DFT (PBEsol) gives TiTa3B4 (space group Pmm2) a density of states within about 0.2 eV of the Fermi level of 0.243 states/eV per atom.
DFT (r2SCAN) predicts that CdHg4Se2Te3 (space group C2/m) (at 1.5 GPa) has a density of states within about 0.2 eV of the Fermi level of 0.428 states/eV per atom.
DFT (r2SCAN) gives KSeO4 (space group P-1) an electron effective mass of 1.62 electron masses.
EAM (force field) gives B2 W0.5Mo0.5 (space group Pm-3m) (+1% biaxial strain in the (001) plane) an energy relative to the unstrained cell of 5.266 meV/atom and a mean in-plane stress, positive in tension of 5.270 GPa.